- CuCd2GaS4 [I-42m], -1% uniaxial strain along [001]: PBEsol hole mass (harmonic mean over directions) 0.392 m_e, energy relative to the unstrained cell 0.310 meV/atom, uniaxial stress, positive in tension -0.427 GPa
- Kr [Fm-3m]: r2SCAN (remark: doubtful) hole mass (harmonic mean over directions) 2.971 m_e
- C<sub>2</sub>H<sub>6</sub>Hg [#14], under an applied pressure of 1.5 GPa: rev-vdW-DF2 hole mass (harmonic mean over directions) 1.674 m_e
- Ti<sub>3</sub>Si<sub>4</sub>C<sub>7</sub> [#160]: HLE16 hole mass (harmonic mean over directions) 0.762 m_e
- SnPtSe<sub>3</sub> [#12], strained +1.8% in shear between [100] and [010]: r²SCAN+rVV10 hole mass (harmonic mean over directions) 0.888 m_e, energy relative to the unstrained cell 0.170 meV/atom, shear stress 0.116 GPa
- CeNF [R-3m]: r²SCAN+D3(BJ) hole mass (harmonic mean over directions) 1.459 m_e
- AlInCu<sub>2</sub>O<sub>4</sub> [#10], biaxial ε<sub>∥</sub> = +1%, (100) plane: r²SCAN+D4 (remark: doubtful) hole mass (harmonic mean over directions) 1.202 m_e
- Al<sub>2</sub>InScN<sub>4</sub> [#123]: SCAN (remark: doubtful) hole mass (harmonic mean over directions) 0.562 m_e
- Ruddlesden–Popper Hf<sub>2</sub>Ba<sub>3</sub>S<sub>7</sub> [#139], strained +2.4% in shear between [110] and [001]: PBEsol hole mass (harmonic mean over directions) 0.756 m_e, energy relative to the unstrained cell 1.128 meV/atom, shear stress 0.594 GPa
- C<sub>8</sub>H<sub>6</sub>S<sub>2</sub> [#14], uniaxial strain ε = -0.75% along [001]: HLE17 hole mass (harmonic mean over directions) 7.537 m_e
- Ga<sub>3</sub>Sc<sub>5</sub>N<sub>8</sub> [#21]: PBEsol hole mass (harmonic mean over directions) 0.458 m_e, energy relative to the P2/m order 10.56 meV/atom
- SrPdO3 [P63/mmc], on the lattice of BaPdO3: PBEsol hole mass (harmonic mean over directions) 2.204 m_e
- HfLaNO<sub>2</sub> [#51]: PBEsol hole mass (harmonic mean over directions) 0.580 m_e
- C<sub>10</sub>H<sub>8</sub>Cl<sub>2</sub>CuI<sub>2</sub>N<sub>2</sub> [#2], uniaxial strain ε = +0.5% along [100]: r²SCAN+D3(BJ) hole mass (harmonic mean over directions) 1.917 m_e, largest spin moment on one atom 0.595 μB, energy relative to the unstrained cell 0.112 meV/atom, uniaxial stress, positive in tension 0.088 GPa
- TiKRbCl<sub>6</sub> [#82], fixed RbKZrCl<sub>6</sub> cell: LDA (remark: doubtful) hole mass (harmonic mean over directions) 3.068 m_e
- C<sub>4</sub>H<sub>5</sub>Br<sub>3</sub>O<sub>3</sub> [#2], under an applied pressure of 6 GPa: r²SCAN+D3(BJ)-ATM+SOC (remark: doubtful) hole mass (harmonic mean over directions) 1.821 m_e